Rh (space group Fm-3m), randomly placed Sn atoms on Rh sites, 5.8 per 100 lattice sites
functional: DFT-PBEsol
DOS at EF: 1.2 states/(eV atom)

PtAl (space group #198), freestanding NW (wire axis ∥ [100], D = 2.1 nm), 116-atom Al58Pt58 repeat unit
functional: PBEsol on rescaled r²SCAN geometries
DOS at EF: 0.356 states/(eV atom)

aluminum (Al) (space group #225), random substitution of aluminum by magnesium, 12.0 for every 100 atomic sites of the perfect crystal
functional: r²SCAN on PBEsol geometries
DOS at EF: 0.36 states/(eV atom)

tantalum (Ta) (space group #229), random substitution of tantalum by bromine, 3.0 for every 100 atomic sites of the perfect crystal
functional: r²SCAN on PBEsol geometries
DOS at EF: 1.1 states/(eV atom)

titanium trialuminide (Al3Ti) (space group #139), freestanding NW (wire axis ∥ [110], D = 0.86 nm), D0_22, 20-atom repeat unit (Al15Ti5)
functional: PBEsol on rescaled r²SCAN geometries
DOS at EF: 0.777 states/(eV atom)

nickel monosilicide (NiSi) (space group #62), freestanding NW (wire axis ∥ [001], D = 1.51 nm), 84-atom Ni42Si42 repeat unit
functional: RPBE on rescaled r²SCAN geometries
remark: partly reconstructed from the ideal cut
DOS at EF: 0.407 states/(eV atom)

cobalt disilicide (CoSi2) (space group #225), random substitution of cobalt by platinum, 2.9 defects per 100 lattice sites, i.e. 9% of the Co sublattice
functional: DFT-PBEsol
DOS at EF: 0.30 states/(eV atom)

rhenium (Re) (space group #194), freestanding 3.11-nm-thick (10-10)-oriented thin film, 26-atomic-layer slab, Re-terminated on both sides with an unrelaxed first interlayer spacing of 0.80 Å
functional: DFT-r2SCAN
DOS at EF: 0.769 states/(eV atom)